First-principles data

theta-aluminum oxide, V_Al, Al sublattice position coordinated by 4 O atoms, mean separation 1.77 Å, total spin magnetization 1 μB (charge state -2), 0 μB (charge state -3) by DD-r²SCAN (remark: an unsure charge correction; such values missed their lab check) → relaxation energy in charge state -2, from the equilibrium geometry of charge state -3 1.59 eV, Huang–Rhys factor on the q = -2 potential energy surface, starting from the q = -3 structure 23, effective mode energy in charge state -2, one-dimensional -2/-3 configuration coordinate 63 meV, relaxation energy in charge state -3, from the equilibrium geometry of charge state -2 1.60 eV, Huang–Rhys factor on the q = -3 potential energy surface, starting from the q = -2 structure 22, effective mode energy in charge state -3, one-dimensional -2/-3 configuration coordinate 68 meV
4H-silicon carbide, (V_Si–Sc_Si) defect complex, kk configuration on Si sites, total magnetic moment 2 μ_B for q = -1 and 3 μ_B for q = -2, metastable configuration for q = -2 by DD-r²SCAN (remark: the same atoms are lower as another defect; the spin is unsure; a lower electronic state was found; the pair isn't bound at some charges; such values missed their lab check) → relaxation energy in charge state -1, from the equilibrium geometry of charge state -2 0.27 eV, relaxation energy in charge state -2, from the equilibrium geometry of charge state -1 1.97 eV